DFT results

According to HSE, an ultrathin sheet of GeC (bilayer, 180° twist, C on top of Ge) has a calculated minimum direct energy gap of 2.911 eV. At the HSE06@PBE level, an ultrathin sheet of InGaTe2 (bilayer, 180° twist, Te above a hollow site) shows a calculated minimum direct energy gap of 1.354 eV. According to HSEsol, an ultrathin sheet of MgCl2 (2L, θ = 0°, Cl aligned over a deeper Cl atom) has a calculated minimum direct energy gap of 7.224 eV. At the PW91 level, an ultrathin sheet of WS2 shows a calculated minimum direct energy gap of 1.925 eV. According to HSE06@PBE, an ultrathin sheet of Hf2N2IBr (bilayer, 180° twist, I on top of Hf) has a calculated minimum direct energy gap of 2.803 eV. At the DFT-LDA level, an ultrathin sheet of WSeTe (bilayer, 180° twist, Se above a hollow site) shows a calculated minimum direct energy gap of 1.041 eV. According to HSE06@PBE, a sheet of ZrAsBr (two layers, turned 180°, As over Br) has a calculated minimum direct energy gap of 2.018 eV. At the DFT-LDA level, an ultrathin sheet of BiSbSTe2 (two monolayers in the same orientation, tellurium above tellurium) shows a calculated minimum direct energy gap of 0.490 eV. According to HSE, a sheet of InTe (two layers, turned 180°, Te over Te) has a calculated minimum direct energy gap of 1.899 eV. According to HSEsol, a sheet of SbGaSe2S (two layers, turned 180°, Se over S) has a calculated minimum direct energy gap of 1.544 eV. According to HSEsol, an ultrathin sheet of InScSTe2 (bilayer, 180° twist, S on top of In) has a calculated minimum direct energy gap of 1.188 eV. According to LAK, an ultrathin sheet of GeBi2SeTe3 has a calculated minimum direct energy gap of 0.849 eV. According to HSEsol, a sheet of GaS (two layers, turned 180°, S over S) has a calculated minimum direct energy gap of 3.259 eV. At the HSEsol level, a sheet of ZrS2 shows a calculated minimum direct energy gap of 2.539 eV. At the HSE06@PBE level, an ultrathin sheet of PtO2 (2L, θ = 0°, O aligned over a deeper O atom) shows a calculated minimum direct energy gap of 3.550 eV. At the rev-vdW-DF2 level, an ultrathin sheet of WSe2 (two monolayers in the same orientation, selenium above selenium) shows a calculated minimum direct energy gap of 1.603 eV. According to r2SCAN+rVV10, a sheet of MoTe2 (two layers, turned 180°, Te over a hollow) has a calculated minimum direct energy gap of 1.149 eV. At the PBE+D3(BJ) level, an ultrathin sheet of SnSSe (bilayer, 180° twist, Se on top of S) shows a calculated minimum direct energy gap of 1.024 eV. According to PBE+D3, an ultrathin sheet of Bi2S3 (2L, θ = 0°, S aligned over a deeper S atom) has a calculated minimum direct energy gap of 0.706 eV. At the HSE06@PBE level, an ultrathin sheet of SnSb2Te4 (bilayer, 180° twist, Te on top of Sb) shows a calculated minimum direct energy gap of 0.592 eV. According to rVV10, a sheet of InGaS2 (two layers, parallel, S over a hollow) has a calculated minimum direct energy gap of 1.465 eV. At the PBE+D3(BJ) level, an ultrathin sheet of PtSe2 shows a calculated minimum direct energy gap of 1.540 eV. According to HSEsol, an ultrathin sheet of MoSTe (bilayer, parallel stacking, S above a hollow site) has a calculated minimum direct energy gap of 0.710 eV. According to HSE06@PBE, an ultrathin sheet of PbCl2 has a calculated minimum direct energy gap of 4.668 eV.